Computed values

DFT (r2SCAN) predicts that anorthite (CaAl<sub>2</sub>Si<sub>2</sub>O<sub>8</sub>) (space group P-1) has a bulk modulus divided by modulus of rigidity of 2.06, a longitudinal sound velocity v<sub>L</sub> of 7.32 km s⁻¹, a transverse sound velocity of 3.97 km s⁻¹, a mean sound velocity v<sub>m</sub> of 4.43 km s⁻¹, a Debye temperature (Θ<sub>D</sub>) of 564 K and a minimum lattice thermal conductivity κ<sub>min</sub> of 1.5 W/m-K. Measurements on it find a longitudinal speed of sound of 7.05 km/s (Ca-feldspar), a transverse speed of sound of 3.75 km/s (Ca-feldspar) and a Debye temperature of 546 K (298 K, from elastic constants).